At the hybrid DFT (HSE06) level, HfZrNb2Sn2 in I4mm shows a density of states within about 0.2 eV of the Fermi level of 0.384 states/eV per atom.
According to PBEsol+DMFT, a (101)-oriented CoPd<sub>4</sub>Al<sub>5</sub> surface in P4/mmm, #123 (5.8 Å film) has a calculated band gap of 0.00 eV.
According to DFT (r2SCAN), a neutral Pt vacancy in PtAuGa2 in P-3m1 (36-atom cell) has a density of states within about 0.4 eV of the Fermi level of 0.357 states/eV per atom.
According to BLYP, a (100) film of Nb8V2Mo (about 8 Å thick (on the ordered crystal's own axes)) has a calculated band gap of 0.00 eV.
According to hybrid DFT (HSE06), a (100)-oriented In<sub>2</sub>AlN<sub>2</sub>As surface in Imm2, #44 (5.5 Å film) has an electron affinity of 4.34 eV.
At the r²SCAN+rVV10 level, a neutral Pd vacancy (site 5 of 5) in Mg3Pd12Al in P4/mmm (32-atom cell, from the pure elements) shows a formation energy of 1.24 eV.
At the DFT-LDA level, the Y<sub>Ru</sub> defect in orthorhombic RuB<sub>2</sub> (1 in 8) (remark: doubtful: it includes the strain energy of another functional's geometry) shows a substitution energy of 3.04 eV.
At the hybrid DFT (HSE06) level, a (110)-oriented film of WTiO<sub>4</sub> (about 7 Å thick ({100} on the underlying tetragonal axes), with Se for the outermost O) (remark: doubtful: this k-mesh is coarse for a metal) shows an ionization energy of 5.72 eV.